Simulation summary

| Formula | Space group | Method | Result |
|---|---|---|---|
| C12H14Cu3I3N4S | P-1 | r²SCAN+rVV10 | copper 3d occupation number per atom 9.8; occupied Cu 3d band center relative to the valence band maximum -1.38 eV; carbon 2p occupation number per atom 2.6; occupied C 2p band center relative to the valence band maximum -6.45 eV; nitrogen 2p occupation number per atom 3.3; occupied N 2p band center relative to the valence band maximum -5.82 eV |
| CeFe2Br8 | C2/m | r²SCAN+U+rVV10 | cerium 5d occupation number per atom 2.0; cerium 4f occupation number per atom 1.0; occupied Ce 4f band center relative to the valence band maximum -0.99 eV; iron 3d occupation number per atom 6.2; occupied Fe 3d band center relative to the valence band maximum -3.91 eV; bromine 4p occupation number per atom 5.4 |
| Cs2CuPdO4 | Amm2 | r²SCAN+U | cesium 5p occupation number per atom 5.9; barycentre of the filled part of the Cs 5p band referenced to the Fermi energy -7.88 eV; copper 3d occupation number per atom 9.0; barycentre of the filled part of the Cu 3d band referenced to the Fermi energy -4.93 eV; palladium 4d occupation number per atom 8.3; barycentre of the filled part of the Pd 4d band referenced to the Fermi energy -2.72 eV |
| In2Sn5Bi2 | C2/m | r²SCAN+rVV10 | indium 5s occupation number per atom 1.4; barycentre of the filled part of the In 5s band referenced to the Fermi energy -4.64 eV; indium 5p occupation number per atom 1.7; barycentre of the filled part of the In 5p band referenced to the Fermi energy -4.19 eV; tin 5s occupation number per atom 1.7; barycentre of the filled part of the Sn 5s band referenced to the Fermi energy -6.54 eV |
| Sr2MnPt4Sb3 | P-4m2 | r2SCAN meta-GGA | manganese 3d occupation number per atom 5.4; barycentre of the filled part of the Mn 3d band referenced to the Fermi energy -3.52 eV; platinum 5d occupation number per atom 9.2; barycentre of the filled part of the Pt 5d band referenced to the Fermi energy -3.58 eV; antimony 5s occupation number per atom 1.7; barycentre of the filled part of the Sb 5s band referenced to the Fermi energy -10.25 eV |
| Nb4SnC2N | P-6m2 | r2SCAN meta-GGA | carbon 2p occupation number per atom 3.2; barycentre of the filled part of the C 2p band referenced to the Fermi energy -5.01 eV; nitrogen 2p occupation number per atom 4.1; barycentre of the filled part of the N 2p band referenced to the Fermi energy -4.92 eV |
| C6H8N2O2S2 | P2_1/c | r²SCAN+rVV10 | nitrogen 2p occupation number per atom 3.4; occupied N 2p band center relative to the valence band maximum -4.49 eV; sulfur 3p occupation number per atom 2.7; occupied S 3p band center relative to the valence band maximum -4.36 eV |
| NH4Y(SO4)2·H2O | P2_1/c | r2SCAN meta-GGA | sulfur 3p occupation number per atom 1.2; occupied S 3p band center relative to the valence band maximum -5.93 eV; oxygen 2p occupation number per atom 4.9; occupied O 2p band center relative to the valence band maximum -2.79 eV |